diamond cubic Si, germanium interstitial defect, charge +1, spin 1/2, about C3v symmetry, nucleus: Si with 4 Si at 2.35 to 2.36 Å, 4.51 Å from the atom with the most spin, mean of 3 alike; DD-PBE0 on HSE06 geometries (remark: this charge is never the stable one; probably depends on the cell's size; the isotropic part lacks core polarization); Si-29 contact hyperfine constant: -59.2 MHz; b(²⁹Si) (A∥ = a + 2b): -1.20 MHz
sinoite (Si2N2O), silicon-site copper, charge -1, spin 1, about C1 symmetry, nucleus: Si with 1 O at 1.59 Å and 3 N at 1.74 Å, 3.06 Å from the atom with the most spin; PBEsol on HSE06 geometries (remark: the isotropic part lacks core polarization); Si-29 contact hyperfine constant: -5.86 MHz; b(²⁹Si) (A∥ = a + 2b): -1.21 MHz
4H-SiC [P63mc], interstitial carbon, 4H polytype, charge 0, spin 1, about Cs symmetry, nucleus: Si with 4 C at 1.78 to 1.88 Å, 1.78 Å from the atom with the most spin, mean of 2 alike; DD-PBE0 on HSE06 geometries (remark: the isotropic part lacks core polarization); Si-29 contact hyperfine constant: -43.3 MHz; b(²⁹Si) (A∥ = a + 2b): -4.00 MHz
β-Si3N4, silicon-site aluminum, charge 0, spin 1/2, about Cs symmetry, nucleus: Si with 4 N at 1.73 to 1.74 Å, 3.36 Å from the atom with the most spin, mean of 4 alike; PBEsol on HSE06 geometries (remark: the isotropic part lacks core polarization); Si-29 contact hyperfine constant: 4.17 MHz; b(²⁹Si) (A∥ = a + 2b): -0.34 MHz
α-quartz SiO2, germanium–fluorine complex (Ge_Si–F_O), charge 0, spin 1/2, about C1 symmetry, nucleus: Si with 4 O at 1.60 to 1.61 Å, 3.17 Å from the atom with the most spin; DD-PBE0 on HSE06 geometries (remark: the isotropic part lacks core polarization); Si-29 contact hyperfine constant: -5.04 MHz; b(²⁹Si) (A∥ = a + 2b): -1.25 MHz
zinc blende SiGe, fluorine–vacancy complex (F_i–V_Ge), an ordered alloy, charge -1, spin 1, about Cs symmetry, nucleus: Si with 4 Ge at 2.40 to 2.42 Å, 2.42 Å from the atom with the most spin, mean of 2 alike, the lower in isotropic coupling's size of 2 such; HSE06 hybrid DFT (remark: the isotropic part lacks core polarization); Si-29 contact hyperfine constant: -11.2 MHz; b(²⁹Si) (A∥ = a + 2b): -2.58 MHz